DFT results

Within r2SCAN, a (111)-oriented surface of Ag7 Bi8 Cl48 Cs16 Rh1 (space group #225) is found to have a surface energy σ of 0.19 J m⁻². A (100) slab of Ac$_4$Mg$_7$Ge$_6$ (space group #12) was studied in r2SCAN, where its surface energy σ equals 0.79 J m⁻². A (21$\bar{3}$0) slab of Cs$_2$Au (space group #194) was studied in r²SCAN+rVV10, where its surface energy σ equals 0.06 J m⁻². A (210) slab of PrPt (space group #62) was studied in r2SCAN, where its surface energy σ equals 0.98 J m⁻². Within r²SCAN+U, a (110) slab of Zn$_2$Mn$_3$O$_8$ (space group #212) (remark: may be polar) is found to have a surface energy σ of 1.40 J m⁻². A (001) slab of Hf$_2$Sb (space group #12) was studied in r2SCAN, where its surface energy σ equals 0.95 J m⁻². A (103) slab of Pr$_3$RhTe$_4$ (space group #122) was studied in r²SCAN+rVV10, where its surface energy σ equals 0.87 J m⁻². Within r2SCAN, the (113) surface of Sr3W2O9 (space group C2/c) is found to have a surface energy σ of 0.56 J m⁻². Within r²SCAN+rVV10, a (101) slab of CaSnSe$_2$ (space group #141) is found to have a surface energy σ of 0.51 J m⁻². Within r2SCAN, a (210) slab of W$_3$Al (space group #223) is found to have a surface energy σ of 3.22 J m⁻². Within r2SCAN, a (101) slab of HfTa$_3$Ni$_2$ (space group #42) (NSP calculation) is found to have a surface energy σ of 2.68 J m⁻². Within r²SCAN+rVV10, a (001) slab of GdAu$_{15}$Se$_{16}$ (space group #10) is found to have a surface energy σ of 0.43 J m⁻².